First-principles data

| compound | space group | case | functional | remark | result |
|---|---|---|---|---|---|
| MFM capacitor at V = 0 (film: Pca21 Hf₀.₅Zr₀.₅O₂ (001), both electrodes: RuO₂ (100) with O termination) | - | 8 cation planes thick, ordered alloy, rutile RuO2 strained to fit the film, abrupt single-domain model, polarization counted from cubic fluorite, with 1/2 O removed and 1/2 N added for each outermost cation at its top interface, polarized away from the top interface, at the interface that the polarization points away from | r2SCAN+rVV10 | not checked against measurements; an electrode reconstructed | N(film)–Ru(electrode) contacts per unit interface area 3.8 per nm²; d_min(N_film–Ru_electrode) 1.66 Å; average N(film)–Ru(electrode) contact distance 1.89 Å; O(film)–Ru(electrode) contacts per unit interface area 5.0 per nm²; d_min(O_film–Ru_electrode) 1.98 Å; average O(film)–Ru(electrode) contact distance 2.05 Å |
| In-Zn-O in the amorphous phase (In:Zn at. ratio 1:1) | - | In atom (with a share of the trapped electrons; neighbours O at 2.14, 2.14, 2.22 and 2.52 Å; nearest metal Zn at 2.61 Å; 2.33 Å from the defect) at an O vacancy holding one H (charge -1; as H on metal; the missing O was bonded to 3 In; nearest metals In at 2.1 Å, In at 2.2 Å, In at 2.3 Å, Zn at 3.1 Å and Zn at 3.2 Å) | LAK on r2SCAN geometries | such values missed their lab check, which had only other elements; a learned potential made the glass; it may ionize in a larger cell; metals trap two of the electrons, and in HSE06 such forms are almost never as stable as charge +1 | quadrupole coupling constant C_Q of ¹¹⁵In -322 MHz; EFG asymmetry parameter η 0.62 |
| cubic TaN | Fm3̄m, no. 225 | mode I cleavage on (111), cleavage between adjacent Ta and N planes spaced 1.27 Å apart | RPBE on rescaled r2SCAN geometries | not checked against measurements; in r2SCAN the structure is unstable, or nearly so, even before it's strained | maximum traction under rigid separation (estimated at the r2SCAN peak-traction opening) 37.0 GPa |
| amorphous Ga-Zn oxide (Ga:Zn = 5:1) | - | Ga atom (with a share of the trapped electrons; neighbours O at 1.85, 1.89 and 1.92 Å; nearest metal Ga at 2.49 Å; 1.52 Å from the defect) at an O vacancy (charge 0; the missing O was bonded to 3 Ga; nearest metals Ga at 1.5 Å, Ga at 1.5 Å, Ga at 2.0 Å, Ga at 3.2 Å and Zn at 3.3 Å) | LAK ΔSCF on r2SCAN geometries | not checked against measurements; a learned potential made the glass | EB(Ga 2p) − ⟨EB(Ga 2p, defect-free film)⟩ -0.78 eV |
| Si(100)-(2×1):NH₂,H (one NH₂ and one H per dimer, same-side NH₂ ordering along the row) | - | recoil ejection of Si from the surface, Si kicked along the outward surface normal with 13.48 eV, bonded by 4 Si-Si bonds, 3.49 Å beneath the topmost atom, 1.18 nm² supercell, T = 0 K, single trajectory | r2SCAN molecular dynamics | - | surface-normal KE of Si (t = 5.71 fs) 11.84 eV; surface-normal KE of Si (t = 12.06 fs) 8.77 eV; surface-normal KE of Si (t = 18.11 fs) 6.86 eV; surface-normal KE of Si (t = 26.26 fs) 5.05 eV; surface-normal KE of Si (t = 34.95 fs) 3.94 eV; surface-normal KE of Si (t = 45.81 fs) 3.34 eV |
| clean InSb(110) surface | - | reaction As2(g) → As2* (adsorption of a growth species), A = 1.80 nm² per surface cell | HSE06-D3(BJ)//r2SCAN+rVV10 | not checked against measurements; includes a rearrangement of the surface | adsorbate binding energy Eb (negative if bound) -1.75 eV |
| CpIr(COD)* -> (COD)Ir(cyclo[CCHCHCHCH])* + H* on iridium(211) | - | cod: 1,5-cyclooctadiene | harmonic transition-state theory on r2SCAN+rVV10//rev-vdW-DF2 | the same calculation in rev-vdW-DF2 missed its lab check on barriers; an adsorbate's ring lies on the surface, and has nearly left its metal; the barrier may be far too high, as the path may not begin at the reactant's lowest pose; DFT didn't follow the whole path | log10 kf(200 °C) in s⁻¹ 1.7; log10 kf(300 °C) in s⁻¹ 3.5; log10 kf(400 °C) in s⁻¹ 4.9; log10 of the reverse rate coefficient in s⁻¹ per surface site at 300 °C, for unit coverages of the reacting species -12.8 |
| pristine Ti(0001) | - | surface Ti atom (bonded to 9 Ti, and to C and O of the adsorbate; level with the adsorbate-free surface's top heavy atom; one of 3 alike) beside the adsorbed product of the step CoCp(CO)2 → Co(C5H5)(CO)* + CO*, θ = 0.84 nm⁻² | PBEsol ΔSCF on r2SCAN+rVV10 geometries | its lab check passed, but had no case like this; the product may have lower forms | binding energy of the Ti 2p3/2 photoemission line (zero at the Fermi level, calibrated using one measured line) 453.78 eV; Ti 2p3/2 core-level shift with respect to the substrate line 0.04 eV |
| the reaction Rh(acac)(CO)2* → Rh(CO)2* + acac* on Rh(211) precovered with 11.2 B per nm² | - | 1.78 nm² cell, acac: acetylacetonate | RPBE//rev-vdW-DF2 | no saddle, and the path may rise further | maximum energy along the proposed reaction path, relative to the gas-phase reactant -0.21 eV |
| cubic TiC | Fm3̄m, no. 225 | mode I cleavage on (210), titanium and carbon in the top layer of each fracture surface, split between planes spaced 0.97 Å apart | r²SCAN | - | rigid-body separation energy E_sep at a crack opening of 1.05 Å 3.781 J m⁻²; rigid-body separation energy E_sep at a crack opening of 1.4 Å 4.804 J m⁻²; rigid-body separation energy E_sep at a crack opening of 1.9 Å 5.735 J m⁻²; rigid-body separation energy E_sep at a crack opening of 2.6 Å 6.361 J m⁻²; rigid-body separation energy E_sep at a crack opening of 3.6 Å 6.655 J m⁻²; decohesion energy for complete rigid separation 6.749 J m⁻² |
| hexagonal NbSi₂ | P6₂22, no. 180 | Hf in solid solution, element-rich limits at μi = μi(pure element) or where a vacancy formation energy reaches zero, other compounds neglected | r²SCAN | this method missed its lab check; this route is in doubt | equilibrium activation energy Q for diffusion via Nb vacancies in the Nb-rich limit, measured from its lowest-energy site 8.75 eV; activation energy for Nb-vacancy-mediated diffusion at equilibrium under Si-rich conditions, referenced to the most stable site 7.14 eV |
| gas-phase dissociation RhCp(NH3)⁻ (rearranged) → Rh(NH3)⁻ (as loosely held pieces) + Cp | - | - | ωB97M-V//ωB97X-D3(BJ) | not checked against measurements; the ion is at best metastable; a dipole-bound anion wouldn't show in this basis | dissociation energy at 0 K 3.03 eV |